DFT results

crystal & symmetry & theory & result \\
\hline
CmOBr & P4/nmm & r2SCAN+rVV10 & mean Bader charge (Cm) 2.05 e; mean Bader charge (O) -1.32 e; mean Bader charge (Br) -0.73 e \\
Ca3OsO6 & P2_1/c, #14 & r2SCAN meta-GGA & mean Bader charge (Ca) 1.59 e; mean Bader charge (Os) 2.56 e; mean Bader charge (O) -1.22 e \\
Hf2Fe3Ge & P63/mmc & r2SCAN meta-GGA & mean Bader charge (Hf) 1.35 e; mean Bader charge (Fe) -0.56 e; mean Bader charge (Ge) -1.00 e \\
Nb14WAl & P4/mmm, #123 & r2SCAN meta-GGA & mean Bader charge (Nb) 0.09 e; mean Bader charge (W) -0.95 e; mean Bader charge (Al) -0.32 e \\
Cs6MoP4 & P6_3mc, #186 & r2SCAN+rVV10 & mean Bader charge (Cs) 0.71 e; mean Bader charge (Mo) 1.01 e; mean Bader charge (P) -1.31 e \\
VIrAl2 & Fm-3m, #225 & r2SCAN meta-GGA & mean Bader charge (V) 0.52 e; mean Bader charge (Ir) -4.19 e; mean Bader charge (Al) 1.84 e \\
Hf4InGe7 & I-4m2 & r2SCAN meta-GGA & mean Bader charge (Hf) 1.47 e; mean Bader charge (In) -0.05 e; mean Bader charge (Ge) -0.83 e \\
SrCd2Ge2 & I4/mmm & r2SCAN meta-GGA & mean Bader charge (Sr) 1.42 e; mean Bader charge (Cd) 0.08 e; mean Bader charge (Ge) -0.79 e \\
ZnBeS2 & Pna2_1, #33 & r2SCAN meta-GGA & mean Bader charge (Zn) 0.96 e; mean Bader charge (Be) 1.68 e; mean Bader charge (S) -1.32 e \\
La2TeF4 & R-3m & r2SCAN meta-GGA & mean Bader charge (La) 2.21 e; mean Bader charge (Te) -1.18 e; mean Bader charge (F) -0.81 e \\
SrAlSiN3 & P2_1, #4 & r2SCAN meta-GGA & mean Bader charge (Sr) 1.50 e; mean Bader charge (Al) 2.49 e; mean Bader charge (Si) 3.15 e; mean Bader charge (N) -2.38 e \\
KSrTaS4 & P2_1/m, #11 & r2SCAN+rVV10 & mean Bader charge (K) 0.85 e; mean Bader charge (Sr) 1.56 e; mean Bader charge (Ta) 2.04 e; mean Bader charge (S) -1.11 e \\